First-principles data

Y2Si2O7 (P21/m), Ge substituting for O (site 3 of 5), 1 in 28; DFT-HSE06; lattice constant a: 5.030 Å; lattice constant b: 7.989 Å; lattice constant c: 7.540 Å; mean distance from the doped site to its 2 nearest neighbours: 2.256 Å; change in volume per atom: 1.965 %
double perovskite strontium aluminum niobate, Na at the Al position (Na_{Al}), 1 in 4; DFT-r2SCAN; lattice constant a: 7.902 Å; mean distance from the doped site to its 6 nearest neighbours: 2.168 Å; change in volume per atom: 4.475 %
ScTi2N2 (Immm); DFT-r2SCAN; lattice constant a: 3.119 Å; lattice constant b: 4.130 Å; lattice constant c: 9.625 Å; density: 4.519 g/cm³; mean distance to the nearest neighbour: 2.109 Å; shortest distance between two atoms: 2.075 Å
La3Cu2Zn7 (C2/m), Pd at the Cu position (Pd_{Cu}), 1 in 6; DFT-PBEsol; lattice constant a: 9.385 Å; lattice constant b: 5.419 Å; lattice constant c: 9.199 Å; mean distance from the doped site to its 6 nearest neighbours: 2.600 Å; change in volume per atom: 0.540 %
Ru2B3 (P6_3/mmc), Ni at the Ru position (Ni_{Ru}), 1 in 16; DFT-r2SCAN; lattice constant a: 2.907 Å; lattice constant c: 12.71 Å; mean distance from the doped site to its 7 nearest neighbours: 2.133 Å; change in volume per atom: -0.571 %
FeCoAl2 (P4/mmm), Hg at the Al position (Hg_{Al}), under +2.25% of biaxial strain in the (001) plane, 25% Hg; DFT-PBEsol; lattice constant a: 2.894 Å; lattice constant c: 5.929 Å; mean distance from the doped site to its 14 nearest neighbours: 2.731 Å; change in volume per atom: 6.340 %
Zr5N2 (P-1), Ti at the Zr position (Ti_{Zr}) (site 2 of 3), 1 in 20; DFT-r2SCAN; lattice constant a: 5.480 Å; lattice constant b: 6.238 Å; lattice constant c: 7.735 Å; mean distance from the doped site to its 2 nearest neighbours: 2.131 Å; change in volume per atom: -1.056 %
orthorhombic tungsten diphosphide, Al at the W position (Al_{W}), 12.5% Al; DFT-r2SCAN; lattice constant a: 3.222 Å; lattice constant b: 11.20 Å; lattice constant c: 4.982 Å; mean distance from the doped site to its 7 nearest neighbours: 2.567 Å; change in volume per atom: 1.304 %